{"compound": "Ru", "space_group": "P63/mmc", "system": "Ar on Ru's site at the prismatic ⟨a⟩ edge dislocation, Burgers vector 1/3⟨11-20⟩, line along [0001], glide plane (1-100), one defect per 8.5 Å of line", "method": "DFT (PBEsol)", "shortest bond length of Ar at the dislocation core [Å]": 2.56, "Löwdin Q(Ar), core site [e]": 0.30, "distance r from the core center, most stable site [Å]": 1.8, "Voronoi excess volume of its most favourable core site before segregation [%]": 21.2}